crystal, symmetry, case, functional, result
NaTaN2, "I-42d, no. 122", "(110) facet, 7.5 Å film", HSE06, calculated minimum direct energy gap 2.118 eV
InSb3SeTe5, R3m, -, rev-vdW-DF2, density of electronic states g(E) within roughly 0.4 eV on either side of the Fermi level 0.176 states/eV per atom
MgCd4Zn2Te7, "Imm2, no. 44", "neutral antisite Mg on the Zn sublattice (site 1 of 2), 28-atom cell", r2SCAN+D3(BJ), calculated largest Eg near the Fermi energy 1.568 eV; calculated HOMO-LUMO gap 1.568 eV
ordered PtSe1.5Te0.5, "P21/m, no. 11", "freestanding sheet, 2 layers", r2SCAN+D3(BJ), E_vac − EF 4.95 eV
Zr2TiN, "P63/mmc, no. 194", "(11-20) facet, 6.3 Å film", LDA, density of electronic states g(E) within roughly 0.2 eV on either side of the Fermi level 1.351 states/eV per atom
ScNi4As2, "P42/mnm, no. 136", "(001) facet, 3.7 Å film", HSE06, E_vac − EF 4.84 eV
TiPd, P21/m, "(010) surface, 11.3 Å film", PBEsol, E_vac − EF 4.28 eV
CaZnSi2N4, "I-4, no. 82", "neutral vacant Si site (site 1 of 2), 40-atom cell, from the pure elements", PET-OMat-S (machine-learned potential), ΔEf 8.95 eV
Na3Ba3PBi2, P31m, "neutral P interstitial, 27-atom cell, from the pure elements", r²SCAN, ΔEf 0.18 eV
NbNi2Sn, -, "film with its surfaces parallel to the (110) planes, about 11 Å thick, with Pb for the outermost Sn", PBEsol, density of electronic states g(E) within roughly 0.2 eV on either side of the Fermi level 0.545 states/eV per atom
TaW6Mo, Cmmm, -, MGGAC, density of electronic states g(E) within roughly 0.4 eV on either side of the Fermi level 0.367 states/eV per atom
V2FeGa, Ama2, "(110) surface, 3.7 Å film", HSE06, calculated Eg 0.00 eV
Ag3Zn3Al2, "C2/m, no. 12", "(010) facet, 4.6 Å film", PBEsol, E_vac − EF 4.48 eV
SrGeV2O8, "C2/m, no. 12", -, TPSS, calculated minimum direct energy gap 3.557 eV
Ta2PdS6, C2/m, "Si substituting for S (site 3 of 3), 1 in 18", HSE06+D3(BJ), density of electronic states g(E) within roughly 0.4 eV on either side of the Fermi level 0.177 states/eV per atom
Pb3SeTe2, "Pmmn, no. 59", -, HSE06, a 4.509 Å; cell parameter along the b axis 6.435 Å; unit-cell parameter c 13.56 Å; mass per unit volume 8.068 g cm⁻³; nearest-neighbor distance averaged over all atoms 3.154 Å; shortest nearest-neighbor distance 3.087 Å